- amorphous InGaZnO4 of low density (5.24 g/cm³), O atom (neighbours Zn at 1.93 Å (which has 4 O), Zn at 2.09 Å (4 O), In at 2.14 Å (5 O), In at 2.17 Å (5 O); 2.39 Å from the defect) at interstitial H (charge 0; as H on metal; nearest metals Zn at 1.7 Å, Zn at 2.3 Å, Zn at 2.9 Å, Ga at 3.1 Å and In at 3.4 Å): DFT (r2SCAN) (remark: a learned potential made the glass; this form is never the stable one in HSE06) A_iso(¹⁷O) -41.6 MHz, ¹⁷O hyperfine coupling A_xx (smallest-magnitude principal value) -24.5 MHz, intermediate-magnitude ¹⁷O A-tensor principal component -24.8 MHz, largest-magnitude principal component of the oxygen-17 hyperfine interaction -75.6 MHz